Relaxed structures from a DFT study of H on N's site at the threading screw (c-type) dislocation in AlN (P63mc)

They can include metastable forms and reference structures, such as a clean host or a free molecule. Learned potentials proposed many of the starting structures, and made any amorphous part.

The defect in the dipole's cell (Al336HN335, charge +1, net moment 1 μB), relaxed in r2SCAN:
672
Lattice="17.0646 -18.8737 2.4891 20.2065 18.8737 -2.4891 0 0 9.9566" pbc="T T T"
N 26.643 11.685 -1.419
N 17.365 11.688 -1.311
N 15.801 14.376 -1.274
N 20.455 11.695 -1.195
N 23.55 11.696 -1.233
N 18.896 14.409 -1.074
Al 14.229 9.887 -1.011
N 22.001 14.405 -1.038
Al 26.669 9.885 -0.878
Al 15.801 7.22 -0.82
Al 25.109 7.2 -0.757
Al 17.348 9.886 -0.756
Al 15.782 12.557 -0.805
N 20.438 17.108 -0.777
Al 23.559 9.891 -0.691
Al 25.118 12.581 -0.673
Al 17.347 4.502 -0.559
Al 18.899 7.19 -0.647
Al 22.006 7.191 -0.626
Al 20.453 9.887 -0.649
Al 18.897 12.583 -0.605
Al 22.007 12.584 -0.566
Al 20.45 4.496 -0.474
Al 23.56 4.497 -0.536
Al 17.329 15.269 -0.474
Al 20.45 15.275 -0.371
Al 18.9 1.807 -0.238
Al 22.002 1.806 -0.236
N 34.341 1.806 -0.234
N 4.91 4.507 -0.104
Al 1.797 0.885 0.1
Al 4.895 0.885 0.095
N 7.979 4.616 0.098
Al 14.118 -0.923 0.195
Al 35.949 0.882 0.155
N 31.076 1.799 0.154
N 9.333 2.076 0.174
N 32.825 4.506 0.216
Al 26.515 -0.937 0.28
Al 7.939 0.93 0.252
Al 32.776 0.895 0.306
N 9.598 7.209 0.405
Al 15.768 -3.58 0.49
Al 25.07 -3.604 0.52
Al 6.453 3.597 0.484
N 11.067 -4.5 0.599
N 11.159 4.505 0.589
N 11.157 9.897 0.551
N 29.769 -4.507 0.705
Al 29.531 -1.288 0.67
Al 11.064 1.501 0.672
N 29.696 4.523 0.656
Al 12.667 -3.527 0.822
Al 7.978 6.35 0.81
N 12.71 7.206 0.764
Al 26.598 -6.348 0.896
Al 31.304 3.598 0.916
Al 9.447 3.772 0.884
N 28.182 7.202 0.869
N 14.258 9.902 0.891
Al 28.069 -3.761 0.953
N 12.874 1.961 1.037
N 26.631 9.882 1.022
N 7.977 -4.483 1.056
N 26.596 4.527 1.101
N 14.283 4.553 1.097
N 15.817 7.211 1.081
N 25.073 7.201 1.14
N 17.361 9.899 1.142
N 15.807 12.599 1.091
Al 11.132 -6.282 1.177
N 9.561 -1.734 1.223
N 28.095 1.878 1.233
Al 11.118 6.303 1.17
N 23.538 9.9 1.209
N 25.089 12.598 1.229
Al 9.573 -8.986 1.315
Al 29.733 -6.302 1.291
N 31.282 -1.829 1.255
N 17.347 4.473 1.341
Al 29.777 6.308 1.269
N 18.901 7.182 1.253
N 21.993 7.185 1.275
Al 12.672 8.996 1.326
N 20.449 9.895 1.252
N 18.904 12.606 1.294
N 21.996 12.604 1.334
N 4.899 -4.474 1.35
N 20.443 4.472 1.428
N 23.537 4.478 1.366
N 17.351 15.31 1.42
Al 9.565 -3.615 1.511
N 6.426 -1.773 1.531
N 25.065 1.772 1.542
Al 28.22 8.993 1.461
Al 14.22 11.684 1.494
N 20.448 15.304 1.527
Al 8.017 -6.297 1.55
Al 29.697 1.079 1.584
N 15.772 1.747 1.576
Al 12.705 3.68 1.558
Al 28.183 3.715 1.573
Al 14.236 6.342 1.578
Al 26.648 6.327 1.63
Al 15.787 9.003 1.63
Al 31.267 -3.627 1.669
N 3.344 -1.768 1.677
N 34.367 -1.75 1.674
N 18.882 1.767 1.663
N 21.988 1.768 1.667
Al 25.101 8.993 1.715
Al 26.652 11.657 1.665
Al 17.335 6.294 1.813
Al 18.895 8.985 1.804
Al 22.001 8.988 1.834
Al 17.344 11.679 1.764
Al 23.555 11.686 1.846
Al 15.786 14.356 1.78
Al 6.468 -3.607 1.918
Al 15.773 3.604 1.912
Al 25.1 3.612 1.94
Al 20.444 6.29 1.908
Al 23.55 6.296 1.852
Al 20.449 11.683 1.881
N 17.304 -0.932 1.986
N 20.426 -0.926 1.973
N 23.528 -0.93 2.003
N 1.791 0.924 2.001
N 4.896 0.931 2.001
N 35.941 0.929 2.049
Al 18.894 14.375 2.002
Al 22.004 14.377 2.039
Al 3.357 -3.6 2.084
N 14.096 -0.977 2.116
N 26.568 -0.935 2.14
N 7.944 0.943 2.116
Al 18.884 3.598 2.069
Al 21.993 3.599 2.078
Al 7.881 -0.884 2.225
Al 10.669 -0.713 2.204
Al 14.139 0.945 2.184
Al 26.557 0.902 2.216
N 32.77 0.963 2.204
N 18.861 -14.378 2.338
N 18.873 -3.613 2.255
N 21.989 -3.613 2.272
H 29.254 -1.028 2.347
Al 4.892 -0.91 2.342
Al 32.758 -0.934 2.31
Al 17.317 0.908 2.331
Al 23.53 0.911 2.345
Al 20.45 17.067 2.295
N 15.736 -14.38 2.434
N 20.43 -6.296 2.437
N 15.754 -3.619 2.386
N 25.102 -3.616 2.426
Al 1.796 -0.909 2.388
Al 35.948 -0.909 2.398
Al 20.431 0.908 2.36
N 10.975 1.003 2.436
N 6.47 3.623 2.389
N 17.311 -11.691 2.517
N 20.423 -11.68 2.487
N 18.872 -8.991 2.52
N 17.318 -6.301 2.489
N 23.547 -6.301 2.536
N 23.522 -11.645 2.607
N 15.764 -9.004 2.631
N 21.98 -8.978 2.554
N 14.196 -11.68 2.694
N 25.101 -8.992 2.738
N 14.208 -6.339 2.688
N 12.638 -3.68 2.727
Al 15.742 -1.769 2.724
Al 18.869 -1.783 2.659
Al 21.974 -1.783 2.674
Al 3.351 1.783 2.682
N 9.552 3.7 2.743
N 8.024 6.329 2.71
N 26.651 -6.317 2.797
N 28.187 -3.675 2.817
Al 25.052 -1.779 2.797
Al 6.433 1.787 2.778
Al 34.405 1.77 2.812
N 31.294 3.675 2.804
Al 17.315 -15.294 2.886
Al 20.419 -15.294 2.861
N 12.643 -8.99 2.884
Al 20.428 -4.479 2.909
Al 18.875 -12.597 3.037
N 11.079 -11.674 2.994
Al 17.328 -4.48 2.963
Al 23.53 -4.484 2.996
Al 9.492 1.854 3.048
Al 4.906 4.487 2.971
Al 14.208 -15.293 3.06
Al 15.772 -12.595 3.139
Al 21.969 -12.586 3.083
Al 17.332 -9.899 3.145
Al 20.426 -9.887 3.109
Al 18.88 -7.185 3.069
Al 21.975 -7.177 3.098
N 11.084 -6.3 3.078
Al 28.066 -1.847 3.079
N 11.159 6.281 3.07
Al 23.514 -9.87 3.226
N 9.534 -8.986 3.214
Al 15.79 -7.205 3.191
N 29.781 -6.265 3.194
Al 14.243 -4.537 3.173
Al 7.976 4.525 3.229
N 29.743 6.308 3.17
N 12.71 8.976 3.226
Al 14.23 -9.889 3.325
Al 25.07 -7.196 3.282
Al 26.6 -4.517 3.291
Al 12.726 -1.957 3.313
Al 31.412 1.918 3.34
Al 32.895 4.531 3.272
Al 12.672 -12.578 3.385
N 9.422 -3.722 3.38
N 28.13 3.714 3.437
N 28.192 8.992 3.361
N 14.266 11.678 3.391
Al 26.633 -9.877 3.479
Al 12.68 -7.198 3.475
N 7.956 -6.327 3.451
N 29.705 1.139 3.487
N 12.673 3.526 3.456
N 14.251 6.274 3.472
N 26.619 6.319 3.53
Al 9.565 7.194 3.475
N 15.81 8.978 3.528
Al 11.124 -9.887 3.62
Al 28.185 -7.186 3.596
N 31.32 -3.519 3.577
N 25.084 8.992 3.615
Al 11.123 9.889 3.631
N 26.635 11.672 3.565
Al 11.101 -4.51 3.664
Al 11.075 4.498 3.687
Al 29.78 4.529 3.749
N 17.351 6.268 3.712
N 18.909 8.974 3.704
N 21.999 8.982 3.735
N 17.372 11.675 3.66
N 23.549 11.699 3.746
N 15.843 14.365 3.666
Al 9.568 -7.203 3.835
Al 29.705 -4.491 3.802
N 6.426 -3.574 3.828
N 10.963 -1.372 3.799
N 15.79 3.562 3.803
N 25.087 3.575 3.844
N 20.449 6.271 3.808
N 23.54 6.275 3.753
N 20.458 11.69 3.782
Al 12.663 7.189 3.854
Al 28.219 7.206 3.942
N 18.913 14.395 3.903
N 22.009 14.404 3.941
N 3.336 -3.571 3.983
N 18.891 3.571 3.968
N 21.991 3.57 3.977
Al 14.226 9.88 3.97
N 7.901 -0.866 4.072
N 14.132 0.866 4.099
N 26.58 0.869 4.062
Al 28.058 1.96 4.072
Al 26.662 9.879 4.105
Al 7.967 -4.591 4.172
Al 9.286 -2.052 4.205
N 4.877 -0.876 4.241
N 32.806 -0.859 4.224
N 17.316 0.876 4.224
N 23.541 0.879 4.245
Al 14.201 4.487 4.15
Al 26.634 4.565 4.218
Al 15.778 7.188 4.158
Al 25.097 7.211 4.225
Al 17.344 9.873 4.22
Al 15.799 12.548 4.163
N 20.468 17.105 4.197
N 1.79 -0.878 4.287
N 35.955 -0.873 4.293
N 20.438 0.879 4.259
Al 12.468 1.766 4.257
Al 18.889 7.183 4.329
Al 20.45 9.883 4.329
Al 23.554 9.895 4.288
Al 25.118 12.583 4.306
Al 4.901 -4.501 4.429
Al 17.318 4.491 4.417
Al 23.55 4.498 4.443
Al 21.998 7.19 4.353
Al 18.902 12.572 4.373
Al 22.008 12.584 4.413
Al 20.439 4.493 4.504
Al 17.357 15.254 4.502
Al 31.351 -1.916 4.557
N 15.811 -1.825 4.619
N 18.902 -1.811 4.558
N 22.022 -1.809 4.574
N 3.374 1.809 4.582
Al 15.714 1.801 4.596
Al 20.463 15.272 4.605
Al 6.431 -1.807 4.668
N 25.173 -1.806 4.698
Al 34.397 -1.808 4.708
N 6.513 1.81 4.679
Al 18.87 1.804 4.733
Al 21.992 1.805 4.747
Al 25.108 1.808 4.66
N 34.439 1.819 4.71
N 17.308 -15.263 4.785
N 20.422 -15.262 4.761
N 20.45 -4.497 4.81
Al 3.347 -1.807 4.761
N 18.875 -12.579 4.937
N 17.336 -4.507 4.862
N 23.578 -4.497 4.899
N 28.4 -1.807 4.929
N 9.695 1.858 4.905
N 4.935 4.498 4.874
N 14.192 -15.261 4.954
N 15.759 -12.577 5.039
N 21.985 -12.569 4.984
N 17.329 -9.898 5.045
N 20.436 -9.883 5.01
N 18.887 -7.195 4.969
N 22 -7.185 4.999
Al 20.453 -0.885 5.05
N 23.545 -9.872 5.125
N 15.789 -7.229 5.091
N 14.269 -4.614 5.069
N 12.915 -2.073 5.146
Al 17.354 -0.884 5.058
Al 23.573 -0.879 5.085
Al 1.82 0.885 5.079
Al 4.933 0.882 5.084
Al 35.998 0.885 5.13
N 8.056 4.516 5.12
Al 17.311 -17.091 5.193
N 14.21 -9.881 5.224
N 25.118 -7.195 5.179
N 26.708 -4.501 5.181
Al 14.311 -0.927 5.222
Al 26.773 -0.905 5.192
Al 8.126 0.924 5.182
N 31.521 2.034 5.162
N 32.89 4.585 5.172
N 12.652 -12.547 5.278
Al 18.894 -3.579 5.333
Al 22 -3.579 5.349
Al 32.95 0.925 5.335
Al 18.874 -14.394 5.416
N 26.671 -9.884 5.378
N 12.65 -7.204 5.377
N 9.611 7.195 5.373
Al 15.773 -14.393 5.512
N 11.093 -9.884 5.52
N 28.24 -7.196 5.493
Al 20.437 -6.277 5.516
Al 15.796 -3.595 5.452
Al 25.109 -3.579 5.516
Al 6.477 3.58 5.478
N 11.158 9.883 5.53
Al 17.333 -11.696 5.595
Al 20.426 -11.687 5.565
Al 18.884 -8.986 5.597
Al 21.977 -8.975 5.634
Al 17.342 -6.287 5.563
Al 23.54 -6.278 5.618
N 11.089 -4.5 5.564
Al 11.186 -1.497 5.649
Al 29.866 1.337 5.577
N 11.18 4.501 5.58
N 29.757 4.515 5.649
Al 23.514 -11.669 5.694
Al 15.796 -9.003 5.712
N 9.538 -7.197 5.735
N 29.826 -4.494 5.693
Al 14.237 -11.675 5.77
Al 25.082 -8.985 5.816
Al 14.27 -6.346 5.782
Al 9.58 3.529 5.805
Al 8.018 6.294 5.78
N 12.707 7.191 5.75
N 28.192 7.207 5.843
Al 26.644 -6.289 5.869
Al 12.802 -3.769 5.856
Al 28.218 -3.516 5.878
N 28.112 1.916 5.918
N 14.261 9.883 5.869
Al 12.681 -8.991 5.963
N 9.374 -1.957 6.018
Al 31.424 3.716 5.954
N 14.271 4.485 6.033
N 26.644 9.901 6.004
Al 11.129 -11.671 6.079
Al 11.131 -6.298 6.142
N 7.965 -4.548 6.076
N 26.632 4.53 6.117
N 15.812 7.188 6.053
N 25.086 7.203 6.125
N 17.37 9.874 6.119
N 15.845 12.542 6.062
N 12.688 1.737 6.197
Al 11.115 6.282 6.16
Al 29.783 6.31 6.243
N 18.907 7.175 6.231
N 20.456 9.89 6.231
N 23.546 9.903 6.188
N 25.103 12.609 6.205
Al 9.575 -8.988 6.292
Al 29.736 -6.289 6.279
N 4.899 -4.468 6.329
N 17.35 4.474 6.319
N 23.556 4.466 6.345
N 22.001 7.181 6.255
Al 12.674 8.983 6.304
N 18.916 12.594 6.274
N 22.006 12.604 6.313
N 31.423 -1.823 6.389
N 20.453 4.469 6.406
Al 28.229 8.999 6.439
N 17.376 15.292 6.407
Al 9.544 -3.676 6.537
N 15.822 1.774 6.5
Al 12.683 3.617 6.488
Al 28.219 3.631 6.51
Al 14.231 6.297 6.532
Al 14.234 11.665 6.463
N 20.464 15.303 6.505
Al 8.011 -6.337 6.553
N 34.458 -1.777 6.611
N 6.476 -1.744 6.564
N 25.152 1.738 6.564
N 18.904 1.769 6.634
N 22.016 1.764 6.648
Al 26.666 6.327 6.616
Al 15.788 8.984 6.603
Al 26.677 11.688 6.642
Al 31.329 -3.694 6.674
N 3.365 -1.765 6.663
Al 25.112 9 6.693
Al 17.363 11.649 6.745
Al 17.338 6.292 6.791
Al 23.561 6.29 6.828
Al 18.903 8.975 6.783
Al 22.009 8.986 6.812
Al 23.568 11.69 6.823
Al 15.844 14.277 6.781
Al 6.475 -3.602 6.898
Al 15.781 3.608 6.89
Al 25.127 3.597 6.915
Al 20.451 6.287 6.886
Al 20.461 11.679 6.86
N 17.352 -0.931 6.963
N 20.458 -0.926 6.95
N 23.582 -0.935 6.979
N 1.816 0.925 6.98
N 4.94 0.933 6.979
N 35.981 0.928 7.034
Al 18.893 3.599 7.043
Al 18.915 14.367 6.981
Al 22.02 14.378 7.018
N 17.324 -17.062 7.092
Al 3.365 -3.597 7.066
N 26.797 -1.003 7.113
N 14.306 -0.94 7.087
N 8.149 0.979 7.102
Al 22.007 3.596 7.057
N 18.89 -3.613 7.234
N 22.005 -3.615 7.248
Al 8.111 -0.943 7.17
Al 30.187 -0.811 7.204
Al 11.576 0.721 7.178
Al 14.366 0.886 7.196
Al 26.77 0.92 7.154
N 32.926 0.923 7.204
N 18.878 -14.377 7.316
Al 4.932 -0.907 7.324
Al 32.999 -0.91 7.343
Al 17.357 0.91 7.304
Al 20.454 0.908 7.336
Al 23.574 0.906 7.316
N 29.962 0.904 7.347
Al 20.472 17.066 7.279
N 15.764 -14.368 7.412
N 20.439 -6.299 7.415
N 15.778 -3.621 7.358
N 25.122 -3.625 7.409
N 11.276 -0.996 7.41
Al 1.82 -0.908 7.368
Al 36 -0.912 7.38
N 6.491 3.619 7.374
N 17.322 -11.686 7.496
N 20.435 -11.684 7.466
N 18.879 -8.992 7.498
N 21.99 -8.988 7.534
N 17.328 -6.304 7.465
N 23.553 -6.303 7.517
N 23.546 -11.677 7.591
N 15.773 -8.995 7.612
Al 18.898 -1.783 7.64
Al 22.003 -1.785 7.647
N 14.217 -11.654 7.67
N 25.105 -9.004 7.713
N 14.225 -6.325 7.682
N 12.696 -3.696 7.715
Al 15.816 -1.786 7.745
Al 25.125 -1.776 7.729
Al 3.376 1.783 7.657
Al 6.504 1.769 7.713
N 9.608 3.682 7.71
N 8.036 6.337 7.672
Al 20.436 -15.295 7.839
N 26.661 -6.343 7.758
N 28.227 -3.695 7.778
Al 34.45 1.786 7.821
N 31.322 3.622 7.838
Al 17.333 -15.292 7.864
N 12.647 -8.981 7.863
Al 17.342 -4.485 7.938
Al 20.44 -4.481 7.887
Al 14.237 -15.277 8.021
Al 18.883 -12.596 8.016
N 11.092 -11.661 7.98
Al 18.887 -7.187 8.047
N 11.089 -6.275 8.044
Al 23.539 -4.483 7.978
Al 12.757 -1.85 8.019
Al 4.917 4.479 7.952
Al 15.783 -12.586 8.116
Al 21.981 -12.596 8.064
Al 17.338 -9.895 8.125
Al 20.431 -9.891 8.088
Al 21.981 -7.184 8.076
Al 31.317 1.779 8.13
N 11.163 6.301 8.061
N 29.737 6.275 8.143
Al 23.525 -9.89 8.201
N 9.54 -8.968 8.193
Al 15.8 -7.2 8.179
N 29.783 -6.3 8.179
Al 14.272 -4.521 8.2
Al 26.62 -4.546 8.224
Al 8.003 4.537 8.158
N 12.713 8.987 8.204
Al 14.238 -9.874 8.306
Al 25.075 -7.208 8.252
Al 28.116 -1.976 8.344
Al 9.52 1.959 8.297
Al 32.905 4.501 8.281
N 28.196 8.982 8.339
Al 12.701 -12.541 8.368
Al 12.684 -7.187 8.449
N 7.997 -6.269 8.448
N 9.576 -3.521 8.435
N 28.181 3.525 8.434
N 12.824 3.725 8.358
N 14.291 6.33 8.433
N 14.263 11.681 8.363
Al 26.634 -9.892 8.455
N 31.439 -3.732 8.532
N 26.643 6.286 8.512
Al 9.566 7.196 8.459
N 15.82 8.998 8.504
Al 11.127 -9.875 8.602
Al 28.184 -7.202 8.578
Al 11.146 4.511 8.646
N 25.094 8.986 8.591
Al 11.12 9.881 8.609
Al 11.174 -4.493 8.662
Al 29.786 4.489 8.718
N 17.363 6.279 8.694
N 23.548 6.271 8.728
N 18.911 8.98 8.684
N 22.003 8.983 8.713
Al 9.585 -7.184 8.826
Al 29.752 -4.522 8.772
N 6.457 -3.559 8.788
N 29.871 -1.425 8.802
N 11.283 1.375 8.776
N 15.82 3.577 8.799
N 25.093 3.561 8.812
N 20.456 6.273 8.786
Al 12.68 7.204 8.82
N 18.908 3.573 8.943
Al 28.227 7.196 8.927
N 3.356 -3.57 8.964
N 14.344 0.868 9.043
N 22.001 3.571 8.956
Al 8.049 -4.483 9.13
N 8.118 -0.864 9.085
N 26.672 0.834 9.083
Al 14.281 4.593 9.149
Al 9.786 -1.763 9.241
N 4.932 -0.874 9.217
N 32.924 -0.896 9.204
N 17.367 0.876 9.204
N 20.452 0.877 9.235
N 23.549 0.869 9.21
Al 12.96 2.055 9.181
Al 26.657 4.517 9.168
N 1.81 -0.879 9.267
N 35.98 -0.88 9.28
Al 28.152 1.877 9.329
Al 4.932 -4.49 9.404
Al 31.51 -2.048 9.354
N 18.866 -1.811 9.54
N 21.973 -1.817 9.546
Al 6.537 -1.799 9.584
N 15.73 -1.81 9.647
N 25.044 -1.836 9.623
N 3.344 1.811 9.556
N 6.436 1.826 9.609
Al 15.816 1.808 9.636
Al 25.115 1.804 9.6
N 20.434 -15.262 9.738
Al 3.382 -1.804 9.732
Al 34.444 -1.822 9.734
N 17.319 -15.262 9.765
N 17.308 -4.501 9.841
N 20.429 -4.5 9.788
N 14.207 -15.26 9.924
N 18.875 -12.577 9.916
N 18.873 -7.193 9.949
N 23.54 -4.513 9.878
N 12.548 -1.857 9.876
N 15.76 -12.574 10.017
N 21.987 -12.576 9.964
N 17.319 -9.889 10.025
N 20.43 -9.885 9.988
N 21.985 -7.192 9.975
Al 17.311 -0.881 10.047
Al 20.421 -0.886 10.029
N 23.536 -9.882 10.099
N 15.762 -7.201 10.076
N 26.609 -4.617 10.122
N 14.189 -4.516 10.091
Al 23.504 -0.886 10.054
Al 17.334 -17.089 10.174
N 14.203 -9.882 10.206
N 25.087 -7.23 10.152
N 27.91 -2.078 10.174
N 12.652 -12.57 10.268
N 12.635 -7.197 10.347
Al 18.873 -3.579 10.311
Al 21.975 -3.583 10.328
Al 18.881 -14.393 10.394
N 26.665 -9.888 10.357
Al 15.779 -14.389 10.488
Al 20.427 -11.689 10.543
N 11.089 -9.891 10.5
N 28.222 -7.207 10.48
Al 17.328 -6.28 10.546
Al 20.426 -6.278 10.493
Al 17.33 -11.691 10.573
Al 18.878 -8.984 10.576
Al 21.972 -8.98 10.61
Al 23.524 -6.291 10.591
Al 23.516 -11.675 10.664
Al 15.783 -8.989 10.691
N 9.541 -7.192 10.722
Al 14.233 -11.679 10.753
Al 25.069 -9.004 10.794
Al 14.228 -6.294 10.754
Al 12.675 -8.985 10.941
Al 11.123 -11.684 11.053
N 17.288 -17.066 12.075
